| formula | space group | case | functional | result | measured |
|---|---|---|---|---|---|
| InPdLi2 | F-43m | uniaxial strain ε = -1% along [111] | DFT (PBE) | cell parameter a 6.397 Å; ρ_calc 5.965 g cm⁻³; average distance from each atom to its closest neighbor 2.741 Å; min. Pd–1NN distance 2.737 Å; maximum first-shell bond length around palladium 2.781 Å; strain averaged over the two transverse directions 0.247 % | - |
| ReMo3S8 | P-6m2 | - | r²SCAN+D3(BJ) | cell parameter a 3.179 Å; cell parameter along the c axis 24.44 Å; ρ_calc 5.670 g cm⁻³; average distance from each atom to its closest neighbor 2.398 Å; min. Re–1NN distance 2.382 Å; maximum first-shell bond length around rhenium 2.382 Å | - |
| Al2GaSb3 | Imm2 | uniaxial strain ε = +1.5% along [010] | DFT (PBEsol) | cell parameter a 4.352 Å; b lattice parameter 13.24 Å; cell parameter along the c axis 6.098 Å; ρ_calc 4.619 g cm⁻³; average distance from each atom to its closest neighbor 2.662 Å; min. Al–1NN distance 2.669 Å | - |
| SnTe | P6_3/mmc | - | r2SCAN meta-GGA | cell parameter a 5.399 Å; cell parameter along the c axis 6.420 Å; ρ_calc 5.047 g cm⁻³; average distance from each atom to its closest neighbor 3.117 Å | SnTe (NaCl type, Fm-3m): density 6.43 g/cm³ |